First-principles data

DFT-HSE06 run on near-interface V_O at the 4H-SiC(11-20)/SiO2 interface, 2.0 Å from interface 1 in a-SiO2, coordinated by 2 Si (remark: one site in one model; a metastable level; this method missed its lab check; includes rebonding) finished: optical transition level for charge +2 → +1 above E_V of 4H-SiC = 2.52 eV, lattice relaxation energy following the vertical +2 → +1 transition = 2.46 eV, mass-weighted structural difference between the equilibrium geometries in charge states +2 and +1 = 11.3 amu^½ Å